Simulation summary

We ran LC-ωPBE-D3(BJ)/SMD//B3LYP-D4 on the aqueous cleavage of the As-O bond of As(OH)2-OAs(OH)2 (a cluster model of the native oxide of a III-V compound of As) by OH⁻ (3 added explicit waters, c(etchant) = 1 mol/L, along the associative path) (remark: this method missed its lab check; the change with temperature is unreliable) and found that its per-bond log10 TST rate (rate in s⁻¹) for 1 M etchant at T = 80 °C is 4.8.
We ran LC-ωPBE-D3(BJ)/SMD//B3LYP-D4 on the aqueous cleavage of the Si-O bond of Si(NH2)2(OH)-OSiH3 (a cluster model of silicon oxynitride) by water (helped by H3PO4) (3 further explicit waters, etchant at 1 mol/L, associative path) (remark: this method missed its lab check; probably overstates the barrier, as another protonated group would leave first) and found that its per-bond log10 TST rate (rate in s⁻¹) for 1 M etchant at T = 25 °C is 2.2.
When hydrolytic Hf–N bond scission by H2O in aqueous solution (oxidised hafnium nitride surface modelled as a Hf(OH)3-NH2 cluster) (extra explicit H2O: 3, medium: pure water, reaction: hydrolysis) is calculated with PBE0-D3(BJ)/SMD//B3LYP-D4 (remark: this method missed its lab check; the change with temperature is unreliable; the metal has fewer neighbors than in many solids, so may react far more easily than its film; the metal may hold too few waters; ωB97M-V's barriers on metals are below measured ones), the log10(k_Eyring/s⁻¹) per bond at 80 °C in pure water is 4.9 and the log10(k_Eyring/s⁻¹) per bond at 160 °C in pure water is 6.3.
We ran PBE0-D3(BJ)/SMD//B3LYP-D4 on the aqueous oxidation of the Ge-Si bond of Ge(OH)-Si at a corner of a ten-atom cage cut from silicon and capped with H, as on a (111) face, with Si elsewhere (a cluster model of SiGe) by HO2⁻ (3 more waters included explicitly, 1 mol dm⁻³ etchant, oxidation proceeds stepwise) (remark: this method missed its lab check; the change with temperature is unreliable; ωB97M-V's barriers for Ge and SiGe are far above those from measured etch rates) and found that its per-bond log10 TST rate (rate in s⁻¹) for 1 M etchant at T = 80 °C is 7.1.
We ran PBE0-D3(BJ)/SMD//B3LYP-D4 on F⁻-mediated splitting of WO2(OH)-OWO2OH (WO3 model cluster) at its W–O bond under aqueous conditions (6 additional explicit waters, etchant concentration 1 mol/L, via initial coordination of the entering group to the metal) (remark: this method missed its lab check; the change with temperature is unreliable; the metal has fewer neighbors than in many solids, so may react far more easily than its film; the metal may hold too few waters; ωB97M-V's barriers on metals are below measured ones; forms with a further bridge, which can be much lower, were left out) and found that its per-bond log10 TST rate (rate in s⁻¹) for 1 M etchant at T = 80 °C is 6.9.
When the wet-etch reaction in which aqueous F⁻ breaks the Si-Si bond of silicon modeled as a Si(SiH3)F2-SiH3 cluster (4 added explicit waters, c(etchant) = 1 mol/L, along the associative path) is calculated with PBE0-D3(BJ)/SMD//B3LYP-D4 (remark: this method missed its lab check; the change with temperature is unreliable), the per-bond log10 TST rate (rate in s⁻¹) for 1 M etchant at T = 80 °C is 3.0.
We ran PBE0-D3(BJ)/SMD//B3LYP-D4 on the Ge–H bond of GeH(SiH3)2–H, a SiGe cluster model, cleaved by HF2⁻ with NH4⁺ in water (with 3 extra waters treated explicitly, 1 mol L⁻¹ preassembled etchant, direct pathway involving no adduct) (remark: this method missed its lab check; the change with temperature is unreliable; ωB97M-V's barriers for Ge and SiGe are far above those from measured etch rates) and found that its lg(k/s⁻¹) per bond from Eyring theory at 80 °C and c(preassociated etchant) = 1 mol/L is -8.1.
We ran PBE0-D3(BJ)/SMD//B3LYP-D4 on the aqueous cleavage of the Si-O bond of Si(C6H5)(OH)2-OSiH3 (a cluster model of a low-k film or a silane's monolayer) by HF (3 added explicit waters, c(etchant) = 1 mol/L, along the associative path) (remark: this method missed its lab check; the change with temperature is unreliable) and found that its per-bond log10 TST rate (rate in s⁻¹) for 1 M etchant at T = 80 °C is 3.2.
When the aqueous cleavage of the Si-O bond of Si(OH)F2-OSiH3 (a cluster model of SiO2) by water (2 further explicit waters, in pure water, associative path) is calculated with DLPNO-CCSD(T)/CBS//B3LYP-D4 plus ωB97M-V/SMD solvation (remark: this method missed its lab check; the change with temperature is unreliable), the log10(k_Eyring/s⁻¹) per bond at 80 °C in pure water is 2.4 and the log10(k_Eyring/s⁻¹) per bond at 160 °C in pure water is 2.9.
When the aqueous oxidation of the Si-Si bond of SiH(SiH3)F-SiH3 (a cluster model of silicon) by H2O2 with NH3 (3 further explicit waters, etchant at 1 mol/L, its parts already together, multistep oxidation) is calculated with LC-ωPBE-D3(BJ)/SMD//B3LYP-D4 (remark: this method missed its lab check; the change with temperature is unreliable), the lg(k/s⁻¹) per bond from Eyring theory at 80 °C and c(preassociated etchant) = 1 mol/L is 2.8.
When the aqueous cleavage of the Si-N bond of SiCl(OH)2-NHSiH3 (a cluster model of nitride with leftover Cl) by H2F3⁻ (3 added explicit waters, c(etchant) = 1 mol/L, along the associative path) is calculated with r2SCAN-D4/SMD//B3LYP-D4 (remark: this method missed its lab check; the change with temperature is unreliable; ωB97M-V's Si-N barriers are far below those from measured etch rates), the per-bond log10 TST rate (rate in s⁻¹) for 1 M etchant at T = 80 °C is 7.1.
When the aqueous cleavage of the Al-N bond of Al(OH)F(H2O)-NHAl(OH)2(H2O) (a cluster model of AlN) by water (3 further explicit waters, in pure water, hydrolysis) is calculated with r2SCAN-D4/SMD//B3LYP-D4 (remark: this method missed its lab check; the change with temperature is unreliable; the metal has fewer neighbors than in many solids, so may react far more easily than its film; the metal may hold too few waters; ωB97M-V's barriers on metals are below measured ones; forms with a further bridge, which can be much lower, were left out), the log10(k_Eyring/s⁻¹) per bond at 80 °C in pure water is 5.5 and the log10(k_Eyring/s⁻¹) per bond at 160 °C in pure water is 6.6.
When the aqueous cleavage of the Si-Si bond of SiH2-SiH2 in the ring SiH2(SiH2)5 (a cluster model of amorphous silicon) by HF2⁻ (3 further explicit waters, etchant at 1 mol/L, associative path) is calculated with LC-ωPBE-D3(BJ)/SMD//B3LYP-D4 (remark: this method missed its lab check; the change with temperature is unreliable), the per-bond log10 TST rate (rate in s⁻¹) for 1 M etchant at T = 80 °C is -6.3.
We ran r2SCAN-D4/SMD//B3LYP-D4 on Si-O scission by HF(aq) + H3O⁺(aq) in Si(OH)3-OTi(OH)3 (Ti silicate cluster) (reactants plus 3 explicit H2O, preformed etchant complex conc. 1 M, associative mechanism) (remark: this method missed its lab check; the change with temperature is unreliable; the metal has fewer neighbors than in many solids, so may react far more easily than its film; the metal may hold too few waters; forms with a further bridge, which can be much lower, were left out) and found that its lg(k/s⁻¹) per bond from Eyring theory at 80 °C and c(preassociated etchant) = 1 mol/L is 7.8.
We ran PBE0-D3(BJ)/SMD//B3LYP-D4 on the cleavage of the Cd–Te bond by aqueous OH⁻ in the Cd(OH)(H2O)2-TeH cluster model of CdTe (3 more waters included explicitly, 1 mol dm⁻³ etchant, proceeds by hydrolysis) (remark: this method missed its lab check; the change with temperature is unreliable; the metal has fewer neighbors than in many solids, so may react far more easily than its film; the metal may hold too few waters; ωB97M-V's barriers on metals are below measured ones) and found that its per-bond log10 TST rate (rate in s⁻¹) for 1 M etchant at T = 80 °C is 4.3.
When the aqueous cleavage of the Si-O bond of Si(OH)2-O in the ring Si(OH)2O(SiH2O)2 (a cluster model of strained SiO2) by HO2⁻ (keeping its O-O bond) (3 added explicit waters, c(etchant) = 1 mol/L, along the associative path) is calculated with LC-ωPBE-D3(BJ)/SMD//B3LYP-D4 (remark: this method missed its lab check; the change with temperature is unreliable), the per-bond log10 TST rate (rate in s⁻¹) for 1 M etchant at T = 80 °C is 4.2.
We ran PBE0-D3(BJ)/SMD//B3LYP-D4 on the wet-etch reaction in which aqueous HF2⁻ breaks the Ge-Ge bond of germanium modeled as a Ge(OH)2F-GeH3 cluster (3 added explicit waters, c(etchant) = 1 mol/L, along the associative path) (remark: this method missed its lab check; the change with temperature is unreliable; B3LYP-D4 and ωB97M-V disagree, so the saddle may be misplaced; ωB97M-V's barriers for Ge and SiGe are far above those from measured etch rates) and found that its per-bond log10 TST rate (rate in s⁻¹) for 1 M etchant at T = 80 °C is -9.6.
We ran ωB97M-V/SMD//B3LYP-D4 on the oxidative attack of H2O2 on the Ge–Si bond of the GeH(OH)2–SiH3 cluster model of SiGe in water (3 more waters included explicitly, 1 mol dm⁻³ etchant, oxidation proceeds stepwise) (remark: this method missed its lab check; the change with temperature is unreliable; ωB97M-V's barriers for Ge and SiGe are far above those from measured etch rates) and found that its per-bond log10 TST rate (rate in s⁻¹) for 1 M etchant at T = 80 °C is -0.7.
We ran LC-ωPBE-D3(BJ)/SMD//B3LYP-D4 on the oxidative attack of HOCl on the Si–Ge bond of the SiH2(GeH3)–GeH3 cluster model of SiGe in water (oxidation in a single elementary step, 1 molar etchant, 3 more waters included explicitly) (remark: this method missed its lab check; the change with temperature is unreliable; only the oxidant's O transfer was searched, and its Cl transfer may be much faster; ωB97M-V's barriers for Ge and SiGe are far above those from measured etch rates) and found that its per-bond log10 TST rate (rate in s⁻¹) for 1 M etchant at T = 80 °C is -6.7.
When the aqueous oxidation of the Si-Si bond of SiH2(NH2)-SiH3 (a cluster model of silicon-rich nitride) by HO2⁻ (3 further explicit waters, etchant at 1 mol/L, multistep oxidation) is calculated with PBE0-D3(BJ)/SMD//B3LYP-D4 (remark: this method missed its lab check; the change with temperature is unreliable; probably overstates the barrier, as another protonated group would leave first), the per-bond log10 TST rate (rate in s⁻¹) for 1 M etchant at T = 80 °C is 5.4.
We ran DLPNO-CCSD(T)/CBS//B3LYP-D4 plus ωB97M-V/SMD solvation on Si–Si bond scission by OH⁻ in water for the silicon model cluster Si(SiH3)F2–SiH3 (2 added explicit waters, c(etchant) = 1 mol/L, along the associative path) (remark: this method missed its lab check; the change with temperature is unreliable) and found that its per-bond log10 TST rate (rate in s⁻¹) for 1 M etchant at T = 80 °C is 6.1.
When the Si-C bond scission of Si(OH)3-CF3 by water in aqueous solution (cluster model of an as-made or plasma-exposed low-k film) (+3 explicit H2O, pure H2O, associative) is calculated with PBE0-D3(BJ)/SMD//B3LYP-D4 (remark: this method missed its lab check; the change with temperature is unreliable), the log10(k_Eyring/s⁻¹) per bond at 80 °C in pure water is -3.1 and the log10(k_Eyring/s⁻¹) per bond at 160 °C in pure water is -1.9.
We ran r2SCAN-D4/SMD//B3LYP-D4 on H2O2-mediated cleavage of the Ti–N bond in aqueous solution (O–O bond preserved, oxidised titanium nitride surface modelled as a Ti(OH)3-NH2 cluster) (3 additional explicit waters, etchant concentration 1 mol/L, via initial coordination of the entering group to the metal) (remark: this method missed its lab check; the change with temperature is unreliable; the metal has fewer neighbors than in many solids, so may react far more easily than its film; the metal may hold too few waters; ωB97M-V's barriers on metals are below measured ones) and found that its per-bond log10 TST rate (rate in s⁻¹) for 1 M etchant at T = 80 °C is 6.9.
We ran PBE0-D3(BJ)/SMD//B3LYP-D4 on the aqueous cleavage of the Si-O bond of the silicon oxynitride cluster model Si(NH2)3-OSiH3 by HF with H3PO4 (reactants plus 3 explicit H2O, preformed etchant complex conc. 1 M, associative mechanism) (remark: this method missed its lab check; the change with temperature is unreliable; probably overstates the barrier, as another protonated group would leave first; a deeper minimum may come first, from which it would be higher) and found that its lg(k/s⁻¹) per bond from Eyring theory at 80 °C and c(preassociated etchant) = 1 mol/L is -1.4 and its lg(k/s⁻¹) per bond from Eyring theory at 160 °C and c(preassociated etchant) = 1 mol/L is 1.3.
We ran r2SCAN-D4/SMD//B3LYP-D4 on aqueous hydrolytic cleavage of the Si-O bond of Si(OSiH3)3-OH (SiO2 cluster model) with NH4⁺ assistance (3 added explicit waters, c(etchant) = 1 mol/L, along the associative path) (remark: this method missed its lab check; the change with temperature is unreliable) and found that its per-bond log10 TST rate (rate in s⁻¹) for 1 M etchant at T = 80 °C is -0.5.
When the aqueous cleavage of the Si-Si bond of SiH2(SiH3)-SiH3 (a cluster model of silicon) by HF2⁻ (no further explicit waters, etchant at 1 mol/L, associative path) is calculated with r2SCAN-D4/SMD//B3LYP-D4 (remark: this method missed its lab check; the change with temperature is unreliable; with so few waters the barrier may be far off), the per-bond log10 TST rate (rate in s⁻¹) for 1 M etchant at T = 80 °C is 0.8.
When the aqueous cleavage of the Si-C bond of SiF3-CH2Cl (a cluster model of a low-k film, as made or after a plasma) by HF2⁻ (3 further explicit waters, etchant at 1 mol/L, associative path) is calculated with PBE0-D3(BJ)/SMD//B3LYP-D4 (remark: this method missed its lab check; the change with temperature is unreliable), the per-bond log10 TST rate (rate in s⁻¹) for 1 M etchant at T = 80 °C is -0.9.
When the aqueous cleavage of the Si-N bond of Si(OH)3-NHSiH3 (a cluster model of silicon nitride) by H3PO4 (1 further explicit water, etchant at 1 mol/L, associative path) is calculated with LC-ωPBE-D3(BJ)/SMD//B3LYP-D4 (remark: this method missed its lab check; the change with temperature is unreliable; ωB97M-V's Si-N barriers are far below those from measured etch rates), the per-bond log10 TST rate (rate in s⁻¹) for 1 M etchant at T = 80 °C is 6.1 and the per-bond log10 TST rate (rate in s⁻¹) for 1 M etchant at T = 160 °C is 5.4.
We ran r2SCAN-D4/SMD//B3LYP-D4 on zinc–oxygen bond breaking in Zn(OH)(H2O)2–OGa(OH)2(H2O) on reaction with HF in water (cluster model of an oxide of indium, gallium, zinc or tin, for example IGZO or ITO) (3 additional explicit waters, etchant concentration 1 mol/L, via initial coordination of the entering group to the metal) (remark: this method missed its lab check; the change with temperature is unreliable; the metal has fewer neighbors than in many solids, so may react far more easily than its film; the metal may hold too few waters; ωB97M-V's barriers on metals are below measured ones; forms with a further bridge, which can be much lower, were left out) and found that its per-bond log10 TST rate (rate in s⁻¹) for 1 M etchant at T = 80 °C is 8.1.
When NH3-promoted Si–N hydrolysis of the silicon nitride model cluster Si(NHSiH3)2(NH2)-NHSiH3 in water (3 added explicit waters, c(etchant) = 1 mol/L, along the associative path) is calculated with ωB97M-V/C-PCM//B3LYP-D4 (remark: this method missed its lab check; the change with temperature is unreliable; ωB97M-V's Si-N barriers are far below those from measured etch rates), the per-bond log10 TST rate (rate in s⁻¹) for 1 M etchant at T = 80 °C is -1.3.
When H3PO4 attack on a SiF3-OSiH3 cluster representing SiO2 with Si–O bond rupture in aqueous medium (cluster-continuum, 1 added explicit waters, etchant at 1 M, addition–elimination via an adduct) is calculated with DLPNO-CCSD(T)/CBS//B3LYP-D4 plus ωB97M-V/SMD solvation (remark: this method missed its lab check; the change with temperature is unreliable), the per-bond log10 TST rate (rate in s⁻¹) for 1 M etchant at T = 80 °C is 0.8 and the per-bond log10 TST rate (rate in s⁻¹) for 1 M etchant at T = 160 °C is 1.1.
When HF attack on a Zr(OH)3-OZr(OH)3 cluster representing ZrO2 with Zr–O bond rupture in aqueous medium (1 supplementary explicit water, [etchant] 1 mol/L, the new group coordinating to the metal as the first step) is calculated with r2SCAN-D4/SMD//B3LYP-D4 (remark: this method missed its lab check; the change with temperature is unreliable; rough, as its top isn't a saddle; the metal has fewer neighbors than in many solids, so may react far more easily than its film; the metal may hold too few waters; ωB97M-V's barriers on metals are below measured ones; forms with a further bridge, which can be much lower, were left out), the per-bond log10 TST rate (rate in s⁻¹) for 1 M etchant at T = 80 °C is 4.7.